Relaxed structures from a DFT study of Co(CO)3(NO) adsorbed on Co/Si-terminated CoSi(100) precovered with 5.1 CH3 per nm²

They can include metastable forms and reference structures, such as a clean host or a free molecule. Learned potentials proposed many of the starting structures, and made any amorphous part.

A slab (C9Co49H18NO4Si48, net moment 1 μB), relaxed in rev-vdW-DF2 with the first 48 atoms held:
129
Lattice="12.4992 0 0 -3.1248 9.3744 0 0 0 27.5" pbc="T T F"
Co 0 2.219 6
Co 6.25 2.219 6
Co 3.125 5.344 6
Co 9.374 5.344 6
Co 0 8.469 6
Co 6.25 8.469 6
Si 0.983 0 6.055
Si 7.232 0 6.055
Si 4.107 3.125 6.055
Si 10.357 3.125 6.055
Si 0.983 6.25 6.055
Si 7.232 6.25 6.055
Si 4.687 0.58 6.874
Si 10.937 0.58 6.874
Co 2.468 1.562 6.929
Co 8.718 1.562 6.929
Si 1.562 3.704 6.874
Si 7.812 3.704 6.874
Co -0.657 4.687 6.929
Co 5.593 4.687 6.929
Si -1.562 6.829 6.874
Si 4.687 6.829 6.874
Co 2.468 7.812 6.929
Co 8.718 7.812 6.929
Co 4.687 2.468 8.21
Co 10.937 2.468 8.21
Co 1.562 5.593 8.21
Co 7.812 5.593 8.21
Co -1.562 8.718 8.21
Co 4.687 8.718 8.21
Si 0.58 1.562 8.264
Si 6.829 1.562 8.264
Si 3.704 4.687 8.264
Si 9.954 4.687 8.264
Si 0.58 7.812 8.264
Si 6.829 7.812 8.264
Co 5.344 0 9.138
Co 11.594 0 9.138
Si 3.125 0.983 9.084
Si 9.374 0.983 9.084
Co 2.219 3.125 9.138
Co 8.469 3.125 9.138
Si 0 4.107 9.084
Si 6.25 4.107 9.084
Co -0.906 6.25 9.138
Co 5.344 6.25 9.138
Si 3.125 7.232 9.084
Si 9.374 7.232 9.084
Co 0.012 2.219 10.41
Co 6.279 2.223 10.409
Co 3.138 5.364 10.398
Co 0.012 8.472 10.429
Co 6.27 8.483 10.411
Si 4.108 3.13 10.463
Si 10.361 3.135 10.482
Co 9.398 5.347 10.458
Si 0.97 6.249 10.502
Si 7.235 6.27 10.48
Si -2.145 9.348 10.513
Si 4.118 9.356 10.504
Si 4.718 0.568 11.286
Si 10.947 0.575 11.297
Co 2.498 1.49 11.342
Si 1.581 3.663 11.29
Si 7.844 3.673 11.315
Co 5.575 4.697 11.317
Si -1.571 6.827 11.337
Si 4.68 6.818 11.315
Co 8.728 7.807 11.291
Co 8.737 1.516 11.363
Co -0.66 4.653 11.392
Co 2.503 7.783 11.363
Co 4.719 2.476 12.528
Co 1.6 5.534 12.535
Co 10.947 2.504 12.575
Co 7.734 5.586 12.578
Co 4.752 8.678 12.617
Si 0.584 1.6 12.738
Co -1.541 8.702 12.652
Si 6.847 1.526 12.755
Si 3.713 4.687 12.813
Si 0.661 7.936 12.778
Si 9.909 4.649 12.898
Si 6.908 7.823 12.871
Co -0.566 6.263 13.333
Co 11.649 0.024 13.382
Co 2.281 3.033 13.359
Si 6.273 3.96 13.407
Co 8.422 3.034 13.48
Co 5.308 6.248 13.507
Co 2.308 9.334 13.472
Si 3.294 0.947 13.615
Si 9.503 0.929 13.581
Si 0.181 3.967 13.678
Si 3.132 7.14 13.745
N 8.037 6.935 14.025
O 10.317 5.748 14.208
Si 9.763 7.404 14.237
Co 7.072 5.444 15.041
H 2.292 2.816 15.157
C 5.596 6.917 15.158
C 8.958 1.644 15.287
C 2.671 1.732 15.254
H 8.39 2.634 15.297
C 5.628 0.398 15.411
C -0.265 3.831 15.536
C 2.511 6.638 15.5
H 5.63 1.48 15.599
H 1.425 6.806 15.573
H 1.835 1.192 15.715
H -1.31 4.09 15.741
H 2.717 5.568 15.655
H 8.291 0.949 15.811
H 3.447 9.341 15.77
H 9.864 1.835 15.88
H -0.086 2.793 15.859
H 3.508 1.833 15.957
C 5.944 4.531 16.01
C -2.437 7.951 16.018
H 1.68 9.31 15.978
H 0.386 4.497 16.125
O 5.477 7.659 16.065
C 8.348 5.107 16.217
H -1.37 8.187 16.159
H 9.488 8.872 16.22
H 3.013 7.222 16.283
O 5.194 3.975 16.694
H 9.768 7.199 16.761
O 9.066 4.77 17.058

A slab (C9Co49H18NO4Si48), relaxed in rev-vdW-DF2 with the first 48 atoms held:
129
Lattice="12.4992 0 0 -3.1248 9.3744 0 0 0 25" pbc="T T F"
Co 0 2.219 6
Co 6.25 2.219 6
Co 3.125 5.344 6
Co 9.374 5.344 6
Co 0 8.469 6
Co 6.25 8.469 6
Si 0.983 0 6.055
Si 7.232 0 6.055
Si 4.107 3.125 6.055
Si 10.357 3.125 6.055
Si 0.983 6.25 6.055
Si 7.232 6.25 6.055
Si 4.687 0.58 6.874
Si 10.937 0.58 6.874
Co 2.468 1.562 6.929
Co 8.718 1.562 6.929
Si 1.562 3.704 6.874
Si 7.812 3.704 6.874
Co -0.657 4.687 6.929
Co 5.593 4.687 6.929
Si -1.562 6.829 6.874
Si 4.687 6.829 6.874
Co 2.468 7.812 6.929
Co 8.718 7.812 6.929
Co 4.687 2.468 8.21
Co 10.937 2.468 8.21
Co 1.562 5.593 8.21
Co 7.812 5.593 8.21
Co -1.562 8.718 8.21
Co 4.687 8.718 8.21
Si 0.58 1.562 8.264
Si 6.829 1.562 8.264
Si 3.704 4.687 8.264
Si 9.954 4.687 8.264
Si 0.58 7.812 8.264
Si 6.829 7.812 8.264
Co 5.344 0 9.139
Co 11.594 0 9.139
Si 3.125 0.983 9.084
Si 9.374 0.983 9.084
Co 2.219 3.125 9.139
Co 8.469 3.125 9.139
Si 0 4.107 9.084
Si 6.25 4.107 9.084
Co -0.906 6.25 9.139
Co 5.344 6.25 9.139
Si 3.125 7.232 9.084
Si 9.374 7.232 9.084
Co 0.006 2.212 10.415
Co 6.289 2.227 10.422
Co 3.142 5.346 10.405
Co 9.39 5.358 10.409
Co 0.007 8.469 10.42
Co 6.277 8.506 10.416
Si 7.239 0.015 10.5
Si 4.114 3.109 10.466
Si 10.351 3.107 10.499
Si 0.983 6.245 10.472
Si 7.23 6.27 10.472
Si -2.148 9.357 10.503
Si 4.713 0.541 11.313
Si 10.949 0.557 11.34
Co 2.493 1.501 11.338
Si 1.587 3.666 11.3
Si 7.832 3.697 11.331
Co -0.625 4.63 11.331
Co 5.6 4.648 11.33
Si -1.552 6.814 11.329
Si 4.707 6.805 11.302
Co 2.48 7.768 11.336
Co 8.724 7.794 11.35
Co 8.701 1.571 11.489
Co 4.723 2.461 12.533
Co 1.586 5.597 12.539
Co 7.814 5.611 12.534
Co 4.718 8.687 12.546
Co 10.943 2.455 12.593
Co -1.544 8.719 12.611
Si 3.672 4.679 12.74
Si 9.984 4.742 12.7
Si 0.576 1.552 12.773
Si 6.816 1.564 12.841
Si 0.568 7.802 12.778
Si 6.854 7.801 12.866
Co 2.262 3.026 13.385
Co -0.865 6.157 13.406
Co 5.329 6.181 13.405
Co 2.234 9.297 13.419
Si 6.271 4.053 13.543
Co 8.542 9.292 13.505
Si 3.254 0.907 13.592
Co 8.507 3.334 13.637
Si 0.148 3.992 13.553
Si 3.224 7.158 13.57
Si 9.511 0.854 13.682
Si 9.465 7.137 13.668
H 2.306 2.808 15.19
N 8.82 4.32 15.163
C 5.543 4.666 15.217
H 5.2 5.76 15.235
C 2.574 7.883 15.241
H 2.188 8.973 15.213
C 2.778 1.756 15.26
C -0.275 4.674 15.287
H -0.621 5.751 15.278
C 8.707 0.521 15.387
C 11.8 0.503 15.408
H 7.687 0.92 15.45
H 4.657 4.088 15.508
H 5.541 8.804 15.499
H 11.474 1.535 15.601
H 0.364 0.418 15.656
O 8.696 3.204 15.715
H 1.735 7.314 15.664
H 3.711 1.91 15.82
H -1.058 4.115 15.816
H 2.061 1.19 15.867
H 0.659 4.695 15.869
H 6.315 4.614 15.997
Co 9.037 5.958 16.042
H 3.413 7.934 15.95
H 8.109 9.199 16.058
H 9.298 0.943 16.209
C -2.205 7.189 16.268
C 7.525 6.785 16.476
O -1.401 7.957 16.599
O 6.601 7.275 16.968
C 9.358 5.19 17.636
O 9.588 4.798 18.693

A slab (C6Co48H18Si48), relaxed in rev-vdW-DF2 with the first 48 atoms held:
120
Lattice="12.4992 0 0 -3.1248 9.3744 0 0 0 27.5" pbc="T T F"
Co 0 2.219 6
Co 6.25 2.219 6
Co 3.125 5.344 6
Co 9.374 5.344 6
Co 0 8.469 6
Co 6.25 8.469 6
Si 0.983 0 6.055
Si 7.232 0 6.055
Si 4.107 3.125 6.055
Si 10.357 3.125 6.055
Si 0.983 6.25 6.055
Si 7.232 6.25 6.055
Si 4.687 0.58 6.874
Si 10.937 0.58 6.874
Co 2.468 1.562 6.929
Co 8.718 1.562 6.929
Si 1.562 3.704 6.874
Si 7.812 3.704 6.874
Co -0.657 4.687 6.929
Co 5.593 4.687 6.929
Si -1.562 6.829 6.874
Si 4.687 6.829 6.874
Co 2.468 7.812 6.929
Co 8.718 7.812 6.929
Co 4.687 2.468 8.21
Co 10.937 2.468 8.21
Co 1.562 5.593 8.21
Co 7.812 5.593 8.21
Co -1.562 8.718 8.21
Co 4.687 8.718 8.21
Si 0.58 1.562 8.264
Si 6.829 1.562 8.264
Si 3.704 4.687 8.264
Si 9.954 4.687 8.264
Si 0.58 7.812 8.264
Si 6.829 7.812 8.264
Co 5.344 0 9.138
Co 11.594 0 9.138
Si 3.125 0.983 9.084
Si 9.374 0.983 9.084
Co 2.219 3.125 9.138
Co 8.469 3.125 9.138
Si 0 4.107 9.084
Si 6.25 4.107 9.084
Co -0.906 6.25 9.138
Co 5.344 6.25 9.138
Si 3.125 7.232 9.084
Si 9.374 7.232 9.084
Co 0.016 2.244 10.412
Co 6.266 2.22 10.413
Co 3.132 5.346 10.424
Co 9.397 5.348 10.425
Co 0.019 8.47 10.414
Co 6.271 8.474 10.411
Si 0.985 0.003 10.47
Si 4.101 3.124 10.487
Si 10.357 3.136 10.486
Si 0.978 6.224 10.516
Si 7.241 6.243 10.486
Si 4.109 9.367 10.481
Si 4.711 0.551 11.309
Si 10.955 0.557 11.304
Co 2.492 1.52 11.336
Si 1.575 3.686 11.339
Si 7.836 3.689 11.324
Co 5.611 4.654 11.3
Si -1.547 6.813 11.313
Si 4.693 6.795 11.301
Co 8.74 7.77 11.345
Co 8.721 1.527 11.351
Co -0.643 4.667 11.389
Co 2.488 7.753 11.351
Co 10.94 2.467 12.544
Co -1.534 8.74 12.537
Co 4.722 2.485 12.568
Co 1.587 5.584 12.635
Co 7.872 5.624 12.588
Co 4.723 8.7 12.554
Si 6.82 1.54 12.765
Si 0.555 1.589 12.764
Si 9.98 4.67 12.849
Si 0.578 7.808 12.772
Si 6.831 7.821 12.783
Si 3.717 4.682 12.884
Co 2.256 3.039 13.4
Si 6.343 4.069 13.449
Co 5.373 6.179 13.387
Co 2.245 9.293 13.412
Co 8.487 9.322 13.404
Co 8.443 3.071 13.457
Co -0.854 6.209 13.487
Si 3.252 0.906 13.573
Si 9.494 0.925 13.566
Si 3.251 7.159 13.597
Si 9.52 7.197 13.588
Si 0.126 4.032 13.744
H 2.286 2.738 15.209
C 8.837 7.934 15.235
H 8.395 9.001 15.177
H 2.304 9.067 15.198
C 2.658 1.649 15.253
C 8.836 1.612 15.253
H 8.408 2.679 15.261
C 2.736 7.992 15.264
C -0.659 6.694 15.413
C -0.379 3.573 15.546
H -0.689 7.779 15.596
H 8.029 0.995 15.673
H 1.834 1.091 15.72
H -0.276 2.485 15.677
H 8.017 7.332 15.653
H 11.081 3.861 15.757
H 0.306 6.302 15.764
H 1.972 7.438 15.823
H 3.527 1.704 15.925
H 9.687 1.67 15.948
H 3.646 8.115 15.868
H -1.458 6.211 15.997
H 9.656 8.036 15.959
H 0.281 4.088 16.262
